| Formula | Symmetry | Functional | Net moment [μB/atom] |
|---|---|---|---|
| Mg5As2Te2 | P-3m1 | r2SCAN+rVV10 | 0.00 |